CsCo2S2 (I4/mmm) by r2SCAN -> density of electronic states at εF 0.45 per eV per atom
Y3InO (P63/mmc) by r2SCAN -> volume per atom 22.4 A^3/atom
Ba3Sc2O7 (I4/mmm) by r2SCAN -> hyperbolic bandwidth 0.00 eV, mean ε2 over 800–2500 nm (interband only, no Drude term) 4.7
CaPuCl6 (R-3) by r²SCAN+rVV10 -> valence band effective density of states Nv at room temperature 9.1e+19 cm⁻³, energy separation to the next valence band of the same spin 0.15 eV, E_VBM − E_VBM(opposite spin) 0.70 eV
TaFe2Pd (P4/mmm) by r2SCAN -> Ta 5d electron count per atom (filled states) 4.0, mean energy of the filled tantalum 5d states measured from the Fermi level -3.23 eV, Fe 3d electron count per atom (filled states) 6.8, mean energy of the filled iron 3d states measured from the Fermi level -2.46 eV, Pd 4d electron count per atom (filled states) 9.2, mean energy of the filled palladium 4d states measured from the Fermi level -4.41 eV
C13H12N4O2S2 (P-1) by r²SCAN+rVV10 -> density of states effective mass for electrons 9.5 m₀, effective density of states at the conduction band edge at room temperature 7.3e+20 cm⁻³, energy separation between the two lowest conduction bands 0.04 eV, hole effective mass 14 m₀, density of states effective mass of holes 9.9 m₀, valence band effective density of states Nv at room temperature 7.9e+20 cm⁻³
Ba3Cr2WO9 (P63/mmc) by r²SCAN+U shifted to the HSE06 gap -> no(589 nm) 2.28, nc(589 nm) 2.33
Cr2AlC (R3m) by r2SCAN -> magnetic moment per atom 0.00 Bohr magnetons per atom